[r2SCAN with HSE06 band edges] zircon-type TbPO4, Tb_i center, optimal growth conditions for forming the defect (remark: further charges may be stable): formation energy ΔE_f with the Fermi level at the center of the bandgap = 6.37 eV
[r2SCAN+rVV10 with HSE06 band edges] In2TeSe2 (space group No. 109), F_Se center, optimal growth conditions for forming the defect: formation energy ΔE_f with the Fermi level at the center of the bandgap = 1.07 eV
[r2SCAN+rVV10 with HSE06 band edges] Cu2InAlTe4 (space group I-4), Al vacancy, in the growth that favours it most: formation energy ΔE_f with the Fermi level at the center of the bandgap = 1.06 eV
[r2SCAN+rVV10 with HSE06 band edges] BaPdTe (space group No. 109), Sb_Te center, optimal growth conditions for forming the defect (remark: further charges may be stable): formation energy ΔE_f with the Fermi level at the center of the bandgap = 1.01 eV
[r2SCAN with HSE06 band edges] stannite-type Cu2ZnSiS4, F_S center, optimal growth conditions for forming the defect: formation energy ΔE_f with the Fermi level at the center of the bandgap = 1.81 eV
[r2SCAN with HSE06 band edges] sanbornite (BaSi2O5), P_Si center, optimal growth conditions for forming the defect: formation energy ΔE_f with the Fermi level at the center of the bandgap = 0.60 eV
[r2SCAN with HSE06 band edges] CuScHfS4 (space group No. 74), Sc_Hf center, optimal growth conditions for forming the defect: formation energy ΔE_f with the Fermi level at the center of the bandgap = 0.12 eV
[r2SCAN with HSE06 band edges] KBOF2 (space group P21/c), S on F's site, site 4e at 0.09 0.72 0.37, in the growth that favours it most: formation energy ΔE_f with the Fermi level at the center of the bandgap = 1.98 eV
[r2SCAN+rVV10 with HSE06 band edges] K3Au3Sb2 (space group R-3m), Sb vacancy, in the growth that favours it most: formation energy ΔE_f with the Fermi level at the center of the bandgap = 0.88 eV
[r2SCAN+rVV10 with HSE06 band edges] GaAlTe3 (space group No. 9), Si_Ga center, optimal growth conditions for forming the defect (remark: further charges may be stable): formation energy ΔE_f with the Fermi level at the center of the bandgap = 0.84 eV
[r2SCAN with HSE06 band edges] BiB3O6 (space group No. 29), H_i center, optimal growth conditions for forming the defect (remark: further charges may be stable): formation energy ΔE_f with the Fermi level at the center of the bandgap = 0.97 eV
[r2SCAN+rVV10 with HSE06 band edges] zinc-blende InAs (space group F-43m), interstitial Mg, in the growth that favours it most (remark: further charges may be stable): formation energy ΔE_f with the Fermi level at the center of the bandgap = 0.39 eV